First-principles data

Calculations on ZrGeO4 (space group No. 65) with HSE06 yield a calculated direct gap E_g,dir of 3.078 eV. With HISS, we obtain for Ag2K6IBr3 (space group No. 5) (remark: doubtful) a hole effective mass (harmonic mean over directions) of 1.437 m0. Calculations on Al2S2Se (space group No. 44) (lattice fixed to that of Ga2S2Se) with HSE06 yield a calculated direct gap E_g,dir of 2.184 eV. With PBEsol, we obtain for Al2ScN3 (space group No. 119) (pressurized to 10 GPa) a calculated direct gap E_g,dir of 2.369 eV. Calculations on paramontroseite VO2 with PBEsol+U yield an electronic density of states near the Fermi level (within about 0.4 eV) of 0.123 states/eV per atom, a spin polarization near the Fermi level of 99.96 % and a highest spin moment of any atom of 1.089 Bohr magnetons. Calculations on Ni8V3Nb (space group No. 71) (ε_biax = +0.5% in the (001) plane) with CHGNet 0.3.0 (machine-learned potential) yield a V/N of 12.0 Å^3/atom. Calculations on B4PAsSb2 (space group No. 121) with r2SCAN+D3(BJ) yield a hole effective mass (harmonic mean over directions) of 0.223 m0. Calculations on cubic antiperovskite K3OBr with HSE06@PBE yield a calculated bandgap of 2.42 eV. Calculations on In2Zr4CO (space group No. 164) with PBEsol yield a C33 of 221.8 GPa, a C44 of 79.10 GPa, a Voigt-Reuss-Hill Poisson ratio ν_VRH of 0.275, a speed of sound (longitudinal, polycrystalline) of 5.545 km s⁻¹, a S-wave velocity of the polycrystalline material of 3.089 km s⁻¹ and a θ_D^el of 395.0 K. With GAM, we obtain for InLi3Na2O4 (space group No. 5) a hole effective mass (harmonic mean over directions) of 1.731 m0. With HSE06, we obtain for Ta3Mn (space group Cmmm) a V/N of 16.3 Å^3/atom. Calculations on Sc2TiPt3 (space group Immm) with HSE06 yield a V/N of 17.5 Å^3/atom.